YH2(111)/Te2O5(001) junction
functional: r2SCAN+rVV10
remark: this method failed a lab check: work of separation
interface separation energy: 3.42 J m-2